First-principles data

ZrGeO4 (I-4m2, #119), +4.5% biaxial strain in the (110) plane, other dimensions held by DFT-PBE -> strain energy 52.22 meV atom⁻¹, ⟨σ_∥⟩ (tension positive) 13.04 GPa
Hf4CN2 (I-4m2, #119), -1.6% biaxial strain in the (100) plane by DFT-PBEsol (remark: doubtful) -> strain energy 8.817 meV atom⁻¹
CdSnCs2I6 (P4/m, #83), +0.75% biaxial strain in the (100) plane by AM05 (remark: doubtful: it includes the strain energy of another functional's geometry) -> strain energy 1.789 meV atom⁻¹
Ba2SrTi3O9 (Pmm2), +0.5% uniaxial strain along [100] by DFT-PBE -> strain energy 0.191 meV atom⁻¹, σ_uniaxial (tensile > 0) 0.944 GPa
InGa4As5 (R3m), +1.6% uniaxial strain along [1-100], other dimensions held by DFT-PBE -> strain energy 1.939 meV atom⁻¹, σ_uniaxial (tensile > 0) 1.675 GPa
Ni4Si3Ge (Pm), -0.75% biaxial strain in the (010) plane by GFN1-xTB (tight binding) (remark: doubtful: it relaxed to a cell whose proportions differ from the given one's by over 8%) -> strain energy 0.589 meV atom⁻¹, ⟨σ_∥⟩ (tension positive) -0.939 GPa
VBe12 (I4/mmm, #139), +1% biaxial strain in the (001) plane, other dimensions held by PET-OMat-S (machine-learned potential) -> strain energy 1.726 meV atom⁻¹, ⟨σ_∥⟩ (tension positive) 3.295 GPa
AlBN2 (P-4m2), +1% biaxial strain in the (110) plane by MACE-MPA-0 (machine-learned potential) -> strain energy 1.596 meV atom⁻¹, ⟨σ_∥⟩ (tension positive) 3.094 GPa
Rb2PbO3 (Cmcm), +1.6% uniaxial strain along [100] by PBE+D3 -> strain energy 0.933 meV atom⁻¹, σ_uniaxial (tensile > 0) 0.835 GPa
B2AsSb (P-4m2, #115), -1% biaxial strain in the (001) plane by DFT (LDA) -> strain energy 2.609 meV atom⁻¹, ⟨σ_∥⟩ (tension positive) -2.711 GPa
Cd2SeTe (P3m1), +1.5% biaxial strain in the (0001) plane by PET-OMat-S (machine-learned potential) -> strain energy 3.130 meV atom⁻¹, ⟨σ_∥⟩ (tension positive) 0.991 GPa
NbRuO4 (Cmmm, #65), -1% biaxial strain in the (001) plane by SevenNet-0 (machine-learned potential) -> strain energy 1.434 meV atom⁻¹, ⟨σ_∥⟩ (tension positive) -1.980 GPa
Bi3SbS2Te4 (Cm, #8), +2.25% shear strain between [100] and [010] by DFT (LDA) -> strain energy 1.318 meV atom⁻¹, shear stress component 0.632 GPa
GeSi2 (P-3m1, #164), -3.6% biaxial strain in the (0001) plane, other dimensions held by GFN1-xTB (tight binding) -> strain energy 41.31 meV atom⁻¹, ⟨σ_∥⟩ (tension positive) -8.850 GPa
TaWMo (Fmm2), -1.5% biaxial strain in the (001) plane by EAM (force field) -> strain energy 10.48 meV atom⁻¹, ⟨σ_∥⟩ (tension positive) -7.034 GPa
WTiCN (P3m1, #156), -1% uniaxial strain along [0001] by PET-OMat-S (machine-learned potential) -> strain energy 2.337 meV atom⁻¹, σ_uniaxial (tensile > 0) -7.274 GPa